Simulation summary

K3PuSb2Se6 (space group C2/m) by r²SCAN+rVV10 → volume 29 Å³/atom
Ni2CoS3 (space group P3m1) by r2SCAN meta-GGA → volume 16 Å³/atom
ZrPd8Al2 (space group C2/m) by r2SCAN meta-GGA → volume 15 Å³/atom
Pr4O3I4 (space group Pmm2) by r²SCAN+rVV10 → volume 28 Å³/atom
CsKRuO4 (space group P2_1/m) by r2SCAN meta-GGA → volume 20 Å³/atom
TlAgUSe3 (space group Cmcm) by r²SCAN+rVV10 → volume 27 Å³/atom
ScPt6Cu (space group P4/mmm) by r2SCAN meta-GGA → volume 15 Å³/atom
RbNdSnBr6 (space group P312) by r²SCAN+rVV10 → volume 39 Å³/atom
YCrSe3 (space group Pnma) by r2SCAN meta-GGA → volume 22 Å³/atom
Sr8AuBi5 (space group I-4) by r²SCAN+rVV10 → volume 36 Å³/atom
LiPbBiBr6 (space group P-31c) by r²SCAN+rVV10 → volume 32 Å³/atom
K3Sc2RhO6 (space group C2/m) by r2SCAN meta-GGA → volume 13 Å³/atom
C14H20N4S (space group P2_1) by r²SCAN+rVV10 → volume 9 Å³/atom
SrPt4Sn (space group F-43m) by r2SCAN meta-GGA → volume 19 Å³/atom
Rb2SeBr6 (space group Fm-3m) by r²SCAN+rVV10 → volume 32 Å³/atom
Ra3SiO5 (space group I4/mcm) by r2SCAN meta-GGA → volume 18 Å³/atom